Calculated properties

Crystal; Space group; Case; Method; P local moment for q = 0 (PAW sphere) [μB]; P local moment for q = -2 (PAW sphere) [μB]
Mg3CdTe4; P-43m; P on Mg's site, an ordered alloy; r2SCAN+rVV10; 0.30; 0.29